Computed values

rhombohedral MgLa2SnO6 (space group R-3), +1.6% uniaxial strain along [0001] by optPBE-vdW → softest optical mode frequency at q = 0 (negative if unstable) -47.69 cm^-1
cubic Pd3Si (space group Pm-3m), on the lattice of Ni3Si by HSE06 → softest optical mode frequency at q = 0 (negative if unstable) 233.1 cm^-1
tetragonal Rb2HgSiSe4 (space group I-42m), on the lattice of K2HgSiSe4 by r2SCAN → softest optical mode frequency at q = 0 (negative if unstable) 34.94 cm^-1
monoclinic LiInZrSe3 (space group P2_1/m) by PET-OMat-S (machine-learned potential) → softest optical mode frequency at q = 0 (negative if unstable) 31.24 cm^-1
hexagonal NiPd5 (space group P-62m) by EAM (force field) → softest optical mode frequency at q = 0 (negative if unstable) 87.57 cm^-1
tetragonal CuAu2AsS4 (space group I-42m) by PBEsol → softest optical mode frequency at q = 0 (negative if unstable) -28.42 cm^-1
tetragonal Na2TlNbO4 (space group I-42m), -2% biaxial strain in the (001) plane by GAM → softest optical mode frequency at q = 0 (negative if unstable) 54.22 cm^-1, mean high-frequency relative permittivity 3.526, zero-frequency electronic refractive index (directional average) 1.878, birefringence n_∥ − n_⊥ relative to the optic axis -0.112
LiTlSSe (space group I212121) by r2SCAN → softest optical mode frequency at q = 0 (negative if unstable) 50.65 cm^-1, mean high-frequency relative permittivity 6.532, zero-frequency electronic refractive index (directional average) 2.556
tetragonal BaMgPt2Al (space group I-4m2) by HSE06 → softest optical mode frequency at q = 0 (negative if unstable) 83.90 cm^-1
rhombohedral BeMg3Se4 (space group R3m) by PET-OMat-S (machine-learned potential) → softest optical mode frequency at q = 0 (negative if unstable) 38.24 cm^-1
hexagonal HfLi2 (space group P6/mmm) by PET-MAD-S 1.6 (machine-learned potential) → softest optical mode frequency at q = 0 (negative if unstable) 160.0 cm^-1
trigonal CoNiCuSn2 (space group P3m1), -1% biaxial strain in the (11-20) plane by PBEsol → softest optical mode frequency at q = 0 (negative if unstable) 106.8 cm^-1